a 2-atom Cu cluster on bare MgO(100), unreacted with the surface by r2SCAN+rVV10 (remark: this method missed its lab check) => energy of the heaped or upright form less the flat-lying form -0.16 eV
Ta (Im-3m), O trapped at a vacancy, vacancies in equilibrium, under 1 bar of O2, if no compound forms by PBEsol on rescaled r2SCAN geometries (remark: not checked against measurements; beyond the dilute limit, so only a formal value) => log₁₀ solubility of O (O/host atomic ratio) at 100 °C 17.9, log₁₀ solubility of O (O/host atomic ratio) at 400 °C 8.2, log₁₀ solubility of O (O/host atomic ratio) at 800 °C 3.8
(212) twin boundary in the monoclinic phase of HfO$_2$ by DFT (PBEsol) (remark: not checked against measurements) => specific grain boundary energy 1.492 J m-2
self-trapped holes (a peroxide at charge +2) in amorphous In-Ga-Zn oxide (In:Ga:Zn = 3:2:1), on atoms within a few Å of an O site at the top of the valence band, originally bonded to Zn at 1.89 Å, Zn at 1.95 Å, In at 2.00 Å, Fermi level at the conduction band minimum, against the perfect film by HSE06 (relaxed in HSE06) (remark: a learned potential made the glass; not checked against measurements, and a related check on crystals missed; one site in one model; a lower form of another sort isn't counted) => charged-state formation energy (q = +1) 2.14 eV
gas-phase dissociation Te(OH)(OEt) → Te(OH) + OEt by B2GP-PLYP-D3(BJ)//ωB97X-D3(BJ) (remark: not checked against measurements; a structure keeps a stray imaginary mode) => D_0 2.38 eV
CH$_2$C(a) → CHC(a) + H(a) on the Si-terminated (110) face of Mo$_3$Si by rev-vdW-DF2 (remark: this method missed its lab check) => energy barrier for the surface reaction from the adsorbed initial state 1.10 eV
transition state for O penetration into the Al-terminated Al$_3$Ti(110) surface, 1.4 O atoms/nm², between its most stable site on the surface and that up to 2.15 Å deep by rev-vdW-DF2 => O height above the topmost atoms of the clean surface -1.80 Å, nearest-neighbor O–Al distance 1.83 Å, nearest-neighbor O–Ti distance 2.01 Å, AIM atomic charge q_O -1.71 e
loss of H⁻ from ZrHF$_3$ on gas-phase electron attachment to leave neutral ZrF$_3$ by PBE0-D3(BJ)//ωB97X-D3(BJ) (remark: not checked against measurements) => 0 K thermochemical limit for the reaction 2.42 eV
a shorted capacitor of polar (Pca21) ZrO2 (111) between Si-ended CoSi2(111) electrodes, 6 cation planes thick, fluorite-type CoSi2 strained to fit the film, abrupt single-domain model, polarization counted from cubic fluorite by PBEsol on r2SCAN+rVV10 geometries (remark: not checked against measurements) => E$_⊥$ in the film (normal to the film plane, negative if opposing P) 0.7 MV/cm
In-Ga-Zn oxide (amorphous, 1:3:2 metal atomic ratio), O atom (bonded to 2 Ga and 2 Zn at 1.89 to 2.25 Å), defect-free, quenched sample 4 by r2SCAN with semicore states (remark: such values missed their lab check; a learned potential made the glass) => ¹⁷O quadrupole coupling C_Q (eQV_zz/h) -2.40 MHz
wurtzite Al0.67Sc0.33N with Ti on 4.17% of the cation sites and C on 4.17% of the anion sites, stress-free, one quasi-random Al30Sc16Ti2C2N46 cell by r2SCAN+rVV10 (remark: not checked against measurements) => unit-cell edge length a 3.284 Å, cell parameter c 4.965 Å
the gas-phase dissociative ionization e⁻ + MoClBr4 → MoBr4⁺ + Cl + 2 e⁻ by ωB97M-V//ωB97X-D3(BJ) (remark: not checked against measurements) => 0 K thermochemical limit for the reaction 10.30 eV
the reaction RuH2* + H* → RuH* + H2* on Ru/Si-terminated CsCl-type RuSi(110) by rev-vdW-DF2 (remark: this method puts whole depositions too far uphill) => Δ$_r$E for separately adsorbed species 0.50 eV
a single Al adatom on Al(111) with Ge in a quarter of its top layer by r2SCAN+rVV10 (remark: not checked against measurements; the added element's arrangement is assumed) => lowest-barrier direction's hop activation energy 0.093 eV, barrier for replacement of a surface-layer atom by the adatom (exchange process) 0.196 eV
the gas-phase dissociation Cr(CO)6 → Cr(CO)5 + CO by r2SCAN-D4//ωB97X-D3(BJ) (remark: not checked against measurements) => D_0 1.93 eV
an isolated pair of neutral Be and Cs atoms, lowest electronic state found, classical scattering by the repulsive part of the potential, by centre-of-mass energy by scalar-relativistic CCSD(T) (remark: not checked against measurements) => σ$_m$ at 100 eV 2.95 Å², σ$_m$ at 300 eV 1.50 Å², σ$_m$ at 1000 eV 0.647 Å², σ$_m$ at 3000 eV 0.262 Å²